triclinic Bi2La4O9 (P1) by r2SCAN meta-GGA => mean atomic volume 19.9 Å³/atom
trigonal Sb3Te2 (P-3m1) by DFT (PBEsol) => mean atomic volume 30.9 Å³/atom
Ca6GeO8 (Fm-3m) by r2SCAN meta-GGA => direction-averaged CLTE at 300 K (full QHA with r2SCAN) 10.7 ×10⁻⁶ K⁻¹, degree of cancellation of the positive thermal expansivity contribution by negative-γ phonon modes at T = 300 K (r2SCAN meta-GGA) 0.00 %
tetragonal Ga2Pt4Na (P42/mnm), (301) facet by r2SCAN meta-GGA => surface energy 1.33 J/m^2
tetragonal Ni4HfAs2 (P42/mnm) by r2SCAN meta-GGA => crystal density 10.26 g/cm³, formation energy ΔEcp relative to the most competing phases 12 meV atom⁻¹, cohesive energy of the solid 4.89 eV/atom, total DOS at the Fermi energy 0.84 per eV per atom
orthorhombic VTi3C4 (Cmmm) by r2SCAN meta-GGA => crystal density 5.14 g/cm³, formation energy ΔEcp relative to the most competing phases 14 meV atom⁻¹, cohesive energy of the solid 7.02 eV/atom, total DOS at the Fermi energy 0.29 per eV per atom
hexagonal Sn2Mo (P6222), (10-10) facet by r2SCAN meta-GGA => electron work function 4.32 eV
monoclinic Sb4O16NP3 (Cm) by vdW-DF-cx => magnetization M 0.00 Bohr magnetons per atom
rhombohedral ordered In1.5Al0.5O3 (R-3) by TASK => calculated band gap 3.42 eV
tetragonal Al3Zr5 (I4/mcm), (321) facet by r2SCAN meta-GGA => electron work function 3.86 eV; vs lab value: Al3Zr5 (phase not stated): work function 3 eV (1550 K, approximate)
ZrAu3 (Pmmn), (001) surface by r2SCAN+rVV10 => surface energy 1.67 J/m^2
hexagonal AlZnLa3S7 (P63) by r2SCAN meta-GGA => shear modulus of elasticity 29 GPa, Young's modulus of elasticity 75 GPa